Computed values

With DFT-r2SCAN, we obtain for an O atom (bonded to 1 In and 2 Ga; 2.88 Å from the defect) at interstitial H (charge +1; as a hydroxyl; nearest metals Ga at 2.3 Å, Ga at 2.3 Å, Zn at 2.5 Å, In at 2.9 Å and In at 3.0 Å) in InGaZnO4 in a low-density amorphous state at 5.53 g/cm³ (remark: such values missed their lab check; a learned potential made the glass; includes a lasting rearrangement of the glass) a nuclear quadrupole coupling constant C_Q of ¹⁷O of 5.10 MHz and an EFG tensor asymmetry of 0.22.